Calculated properties

When TiHfN2 (P3m1) (uniaxial [1-100] strain of +1%) is calculated with GGA-PBE, the density of states within about 0.4 eV of the Fermi level is 0.349 states/eV per atom.
We ran WC on Ti2ZnMgO6 (R3) ((0001) in-plane biaxial strain of +1%) and found that its theoretical smallest direct gap is 3.275 eV.
When B2NSb (P-6m2) is calculated with r2SCAN+rVV10, the formation energy is 1.65 eV/atom.
When Mn2PBr (R3m) is calculated with GGA-PBEsol (remark: not the ground state), the volume is 23.9 Å³/atom.